According to r2SCAN+rVV10, the band of the O-H stretch of weakly hydrogen-bonded OH bonded to Si (the lower in wavenumber of 2 such; 2 modes per cell) at the reacting site after the step O-H* + RuCpEt(CO)2 → O-Ru(C5H5)(CO)2* + C2H6 on hydroxylated α-cristobalite SiO2(101) (single silanols, 4.9 OH/nm²) (computational cell 1.6 nm² in area) (remark: not checked against measurements; the product may have lower forms) has a per-cell infrared absorption intensity for light polarized normal to the surface of 22 km/mol.
According to r²SCAN, N migration by the interstitial mechanism in NiSi2 (Fm-3m) (at the highest saddle for diffusion in three dimensions, N next to 2 Si and 2 Ni) (remark: rough, from a coarse k-mesh) has an Ω_rel of 12.0 Å^3.
According to r²SCAN, interstitial Zr in WN (Pm-3m) has a Bader charge on Zr of 1.98 e, a μ(Zr) of 0 μ_B, an Ω_rel of 11.2 Å^3 and a shortest zirconium-nitrogen distance of 2.17 Å.
At the RPBE//r2SCAN+rVV10 level, the reaction Ni(py)* + 2 F* → Ni vacancy + NiF2(py)(g) (py = pyridine) at a top Ni atom (originally bonded to 5 F) on (110) NiF2 surface (periodic surface cell, 1.20 nm² in area) (remark: not checked against measurements) shows an energy change on desorption of the etch product of 2.69 eV.